## CH3C(O)CHC(CH2)O adsorbed on Ru(0001) precovered with 15.7 Si per nm², 1.59 nm² cell
rev-vdW-DF2 results
remark: this method missed its lab check on clean surfaces; the search may have missed a lower arrangement of the layer; the clean surface's cell may differ in width
weakening of adsorption relative to the clean surface (positive if weaker): -0.38 eV